Simulation summary

Compound	Case	Method	Remark	Thermochemical threshold Eth(0 K) [eV]
gas-phase electron-impact dissociative ionization e + RhH(PF3)4 → RhH(PF3)3⁺ + PF3 + 2e	-	ωB97M-V//ωB97X-D3(BJ)	not checked against measurements	9.61
the gas-phase dissociative ionization e⁻ + YCl3(PH3) → YCl3⁺ + PH3 + 2 e⁻	-	ωB97M-V//ωB97X-D3(BJ)	not checked against measurements	11.41
gas-phase ion-pair formation e⁻ + c-C4HF7 → C4HF6⁺ (SMILES F[C]1C(F)C(F)(F)C1(F)F) + F⁻ + e⁻	parent molecule: heptafluorocyclobutane	ωB97M-V//ωB97X-D3(BJ)	not checked against measurements	11.04
gas-phase electron-impact dissociative ionization e + SiH3SiH → SiH⁺ + SiH3 + 2e	-	r²SCAN-D4//ωB97X-D3(BJ)	not checked against measurements	10.68
gas-phase dissociative ionization e⁻ + MoO(OMe)2 → MoO(OMe)⁺ + OCH3 + 2 e⁻	-	ωB97M-V//ωB97X-D3(BJ)	not checked against measurements; a ground state's spin is unsure	11.49
the gas-phase dissociative ionization e⁻ + BH(NEtMe) → BH⁺ + NEtMe + 2 e⁻	-	r²SCAN-D4//ωB97X-D3(BJ)	not checked against measurements	14.27
gas-phase dissociative ionization e⁻ + nPrSH → C2H5 + CH2SH⁺ + 2 e⁻	parent molecule: 1-propanethiol	CCSD(T)//ωB97X-D3(BJ)	not checked against measurements	11.01
gas-phase dissociative ionization e⁻ + ScMe2(OH) → ScMe2⁺ + OH + 2 e⁻	-	B2GP-PLYP-D3(BJ)//ωB97X-D3(BJ)	not checked against measurements	11.64
appearance of Cl⁺ from gaseous RuCl2(OH) under electron impact (co-products: RuCl(OH) + 2 e⁻)	-	PBE0-D3(BJ)//ωB97X-D3(BJ)	not checked against measurements; a ground state's spin is unsure	15.67
gas-phase dissociative electron attachment e⁻ + AlCp → Al⁻ + Cp	-	CCSD(T)//ωB97X-D3(BJ)	not checked against measurements	3.58
the gas-phase dissociative electron attachment e⁻ + TiPhCl3 → TiCl3⁻ + Ph	-	PBE0-D3(BJ)//ωB97X-D3(BJ)	not checked against measurements	0.54
appearance of Cl⁺ from gaseous BCl2(PH3) under electron impact (co-products: BCl(PH3) + 2 e⁻)	-	r²SCAN-D4//ωB97X-D3(BJ)	not checked against measurements; a ground state's spin is unsure; a ligand is only loosely held, with no true bond	17.77
the gas-phase dissociative ionization e⁻ + Ta(NtBu)(NEtMe)3 → Ta(NEtMe)3⁺ + NtBu + 2 e⁻	-	B2GP-PLYP-D3(BJ)//ωB97X-D3(BJ)	not checked against measurements	11.20
gas-phase dissociative electron attachment e⁻ + BMe(OH)2 → B(OH)2⁻ + CH3	-	B2GP-PLYP-D3(BJ)//ωB97X-D3(BJ)	not checked against measurements	4.00
ion-pair production in the gas phase (e + IrCl(CO)3 → CO⁺ + IrCl(CO)2⁻ + e)	-	CCSD(T)//ωB97X-D3(BJ)	not checked against measurements	13.33
gas-phase dissociative ionization e⁻ + InCl3(PMe3) → InCl3 + PMe3⁺ + 2 e⁻	-	B2GP-PLYP-D3(BJ)//ωB97X-D3(BJ)	not checked against measurements	9.31